DFT results

r2SCAN+rVV10 gives the etch step CHF3(g) → CF2 (near the surface, with no covalent bond to it) + F (on 1 Al) + H (on 1 O) (CHF3 breaking its C-F bond) on amorphous-phase Al2O3 with a clean, unfunctionalized surface (periodic slab with a lateral area of 1.11 nm²) (remark: one patch of a glass that a learned potential made) a computed pre-reaction bandgap of the thin slab with surface states of 4.30 eV and a computed band gap of the thin slab with adsorbed products, including surface states of 3.70 eV.
r2SCAN+rVV10 predicts that the etch step (*Si)(*SiH)2Si(OH) + HF(g) → (*SiH)2SiF(OH) + *SiH (HF breaking the Si-Si back bond) on H-Si(110) surface with each top Si atom singly terminated (periodic slab with a lateral area of 1.25 nm²) (remark: its k-points omit Γ, so the gap may be too wide) has a computed pre-reaction bandgap of the thin slab with surface states of 2.07 eV, a computed thin-slab energy gap at the reaction saddle point, taking surface states into account of 1.97 eV and a computed band gap of the thin slab with adsorbed products, including surface states of 2.12 eV.
HSE06-D3(BJ)//r2SCAN+rVV10 predicts that the etch step (*Ge)(*GeH)2Ge• + COF2(g) → (*Ge)(*GeH)2GeF + COF(g) (the dangling bond taking F from COF2) on Ge(110), with one H on each top Ge atom (1.36 nm² cell) (remark: its k-points omit Γ, so the gap may be too wide) has a computed pre-reaction bandgap of the thin slab with surface states of 1.14 eV, a HOMO level of the slab before the etch step (E_vac = 0) of -5.04 eV, a slab LUMO energy vs. vacuum before the reaction step of -3.90 eV, a computed thin-slab energy gap at the reaction saddle point, taking surface states into account of 1.19 eV, a computed post-step slab gap (thin slab, incl. surface states, free of gaseous products) of 2.48 eV and a slab HOMO energy vs. vacuum after reaction, with any gas-phase product removed of -5.36 eV.
HSE06-D3(BJ)//r2SCAN+rVV10 gives the etch step (*O)3SiF + HF(g) + H2O(g) → (*O)2SiF2 + *OH + H2O(g) (HF breaking the Si-O back bond, with H2O as the proton's relay) on amorphous SiO2 surface bearing 1.4 free OH groups per square nanometer (at the silicon atom that originally has one 1.58 Å Si-F bond and 1.63, 1.63 and 1.65 Å Si-O bonds, losing the 1.65 Å bond, 1.45 nm² per cell) (remark: one patch of a glass that a learned potential made; one site of one small amorphous model; the surface is metastable, as it has a lower form) a computed pre-reaction bandgap of the thin slab with surface states of 6.94 eV, a HOMO level of the slab before the etch step (E_vac = 0) of -8.98 eV and a slab LUMO energy vs. vacuum before the reaction step of -2.03 eV.